Computed values

r²SCAN predicts that a dilute Ag solute in beta-Ta (P42/mnm) has a heat of solution of Ag on Ta's site of 0.80 eV, a heat of solution of Ag on Ta's site at saturation of 0.80 eV and a change of volume by one atom of Ag on Ta's site of -2.9 Å³.